Simulation summary

amorphous SiO2 with 4.1 OH/nm², iodoethane adsorbed, 1.45 nm² cell by HSE06-D3(BJ)//r2SCAN+rVV10 (remark: not checked against measurements; one patch of a glass that a learned potential made; the slab has a lower form) -> molecular adsorption energy (negative if bound) -0.88 eV